With LAK on r²SCAN geometries, we obtain for an In atom (neighbours O at 2.04, 2.18, 2.18 and 2.22 Å; nearest metal Zn at 2.83 Å; 2.55 Å from the defect) at an O vacancy holding one H (charge 0; as H on metal; the missing O was bonded to 1 In and 3 Zn; nearest metals Zn at 1.7 Å, Zn at 1.9 Å, Zn at 2.6 Å, In at 2.7 Å and Ga at 3.2 Å) in InGaZnO<sub>4</sub> in the amorphous phase (remark: a learned potential made the glass; this form is never the stable one in HSE06) a spin-up minus spin-down s-electron count in the atomic PAW sphere of 0.043 electrons, a p-orbital spin population in the atom's PAW sphere of 0.054 electrons and a local d spin magnetization in the PAW sphere of 0.017 electrons.